{"formula": "MgZn4S4Se", "sg": "R3m", "case": "+1.5% biaxial strain in the (10-10) plane", "xc": "PBEsol+D3", "hole effective mass (harmonic mean over directions) [mₑ]": 0.419, "strain energy [meV/atom]": 3.456, "average in-plane stress (σ_xx + σ_yy)/2 (tensile > 0) [GPa]": 1.778}
{"formula": "GaAlAs2", "sg": "F-43m", "xc": "revPBE", "remark": "doubtful: it includes the strain energy of another functional's geometry", "E_f [eV per atom]": -0.4}
{"formula": "HfSiO4", "sg": "F-43m", "case": "+1% equibiaxial strain in (111)", "lab value": "unstrained HfSiO4 (phase not stated): electronic permittivity = 3.8", "xc": "DFT (PBE)", "lowest Γ-point phonon frequency excluding acoustic modes (imaginary reported as negative) [1/cm]": 70.42, "one-third of the trace of the high-frequency dielectric tensor": 2.236}
{"formula": "GaSbP2", "sg": "P-4m2", "case": "at 1.5 GPa", "xc": "WC", "computed bandgap energy [eV]": 0.0}